Li2 O2 Pt1 (Immm, No. 71)
functional: HSE06
calculated VBM–CBM gap: 3.55 eV

Al8 In8 O32 Sn1 Zn7 (Fmm2, No. 42)
functional: r2SCANh
calculated VBM–CBM gap: 1.70 eV

monazite-type anhydrous calcium sulfate (P21/c, No. 14)
functional: DD-r2SCANH
calculated VBM–CBM gap: 10.52 eV

B2 Be1 C2 (Pmmn, No. 59)
functional: HSE06
calculated VBM–CBM gap: 1.10 eV

MgZr(PO4)2·4H2O (P-1, No. 2)
functional: HSE06
calculated VBM–CBM gap: 6.47 eV

Ge1 Ni6 O8 (Fm-3m, No. 225)
functional: r2SCAN+U
calculated VBM–CBM gap: 3.56 eV

CF-type calcium monoaluminate
functional: HSE06
calculated VBM–CBM gap: 6.75 eV

Ca1 Mn1 O6 Te1 (P312, No. 149)
functional: HSE06
calculated VBM–CBM gap: 4.36 eV

sanmartinite (zinc tungsten oxide)
functional: r2SCAN+U+rVV10
calculated VBM–CBM gap: 3.39 eV

Ga2 Mg3 S6 (R-3m, No. 166)
functional: G0W0 with spin-orbit coupling
calculated VBM–CBM gap: 3.01 eV

Cl2 H1 Ho1 (P63/mmc, No. 194)
functional: HSE06
remark: 4f levels left out
calculated VBM–CBM gap: 5.40 eV

Mo1 V1 (Cmmm, No. 65)
functional: r2SCAN
calculated VBM–CBM gap: 0.00 eV

Hg1 Ni2 Se3 (P-3m1, No. 164)
functional: r2SCAN+rVV10
calculated VBM–CBM gap: 0.00 eV

AcAlO3 (Pm-3m)
functional: DD-r2SCANH with spin-orbit coupling
calculated VBM–CBM gap: 6.53 eV

Pt2 Se3 Tl1 (P-3m1, No. 164)
functional: HSE06
calculated VBM–CBM gap: 0.53 eV

B1 Mo1 Ti1 (Cmcm, No. 63)
functional: r2SCAN
calculated VBM–CBM gap: 0.00 eV